Computed values

crystal  space group  method  theoretical offset of the absorption onset above the band gap [eV]  E_onset (direct absorption, α = 10/μm) [eV]  direct-transition absorption coefficient α(589 nm) [per μm]  ideal PCE at 0.5 μm absorber thickness (direct transitions only) [%]
GaRhSe3  P21/m  r2SCAN+rVV10 shifted to the HSE06 gap  0.26  1.85  10  24.5